Computed values

formula	symmetry	case	functional	remark	result
zinc-blende GeSi	-	aluminum interstitial (Al_i), ordered approximant, net defect charge +1 e	DFT (r2SCAN)	-	distance between Al and its 4 nearest Si neighbours 2.50 Å; k_stretch(Al–Si) for the 4 nearest Si atoms 4.7 eV/Å²; distance between Al and its 6 nearest Ge neighbours 2.84 Å; k_stretch(Al–Ge) for the 6 nearest Ge atoms 1.8 eV/Å²
4H-silicon carbide	P63mc	aluminum on the carbon site (AlC), 4H polytype, -1 charge state at the carbon h site	hybrid DFT (HSE06)	from a small supercell, whose images affect the defect strongly	distance between Al and its 3 nearest Si neighbours 2.16 Å; k_stretch(Al–Si) for the 3 nearest Si atoms 18.5 eV/Å²; Al–Si distance (4th nearest Si atom) 2.19 Å; bond-stretching force constant k between Al and its 4th closest Si atom 16.5 eV/Å²